LAK on r²SCAN geometries gives an In atom (bonded to 6 O; to 5 O without the defect; 2.86 Å from the defect) at an O vacancy holding two H (charge +2; as one H on metal and a hydroxyl; the missing O was bonded to 4 In; nearest metals In at 1.9 Å, In at 2.4 Å, In at 2.5 Å, In at 2.9 Å and Zn at 3.5 Å) in amorphous ternary oxide containing indium and zinc in a mole ratio of 2 to 1 (remark: such values missed their lab check, which had only other elements; a learned potential made the glass) a quadrupole coupling C_Q of ¹¹⁵In of 375 MHz. PBE0-D3(BJ)//ωB97X-D3(BJ) gives gaseous SeCl(NEt2) (name: chloro(diethylamido)selenium) (remark: not checked against measurements; the ion is at best metastable) an adiabatic ionization energy of 7.80 eV.